DFT results

CdHg6Te7 in R3m by GGA-PBEsol -> lowest optical phonon at the zone centre (negative if imaginary) 13.32 cm⁻¹
Ti₅CrSe₆ in P-31m by PBEsol+SOC -> net moment 0.14 μB per atom
Nb₂CSi in Pmm2 by HSE -> density of states within about 0.2 eV of the Fermi level 0.257 states/eV per atom, mean Fermi velocity 3.022 10⁵ m/s, shear modulus (Hill average) 75.04 GPa, Young's modulus (Hill average) 200.2 GPa, Poisson's ratio (Hill average) 0.334, longitudinal speed of sound in a polycrystal 6.768 km/s
W₂Mo₄CoRu₃ in Amm2 by r2SCAN+rVV10 -> energy of formation 0.13 eV per atom
RhSn2 in I4/mcm, +1% biaxial strain in the (001) plane by r²SCAN -> lattice constant a 6.499 Å, lattice constant c 5.669 Å, density 9.441 g/cm³, mean distance to the nearest neighbour 2.817 Å, shortest distance from Rh to its first shell of neighbours 2.817 Å, longest distance from Rh to its first shell of neighbours 2.834 Å [expt.: unstrained RhSn2 (CoGe2 type): density = 9.39 g/cm³ (low-temperature form); unstrained RhSn2 (CuAl2 type (C16), I4/mcm): a = 6.398, c = 5.643 Å (high-temperature modification, X-ray diffraction)]
ordered CsTaTe₀.₅S₀.₅Se₂ in P1 by r2SCAN-L -> calculated band gap 0.00 eV
ZnGa₃ in P-6m2, in the ZnAl₃ lattice by PET-OMAD-S (machine-learned potential) (remark: without LO-TO splitting) -> top optical phonon 182 cm⁻¹
ZrAl3-type Pd₃In, uniaxial [001] strain of -1% by GGA-PBEsol -> volume 15.6 Å³ per atom